Simulation summary

Within r2SCAN, iron distannide (I4/mcm, tetragonal) is found to have a modulus of rigidity of 61 GPa and a Young's modulus of 147 GPa. The (11-21) surface plane of BiPb$_3$InHg (P-6, hexagonal) was studied in LDA, where its specific surface energy equals 0.42 J m-2.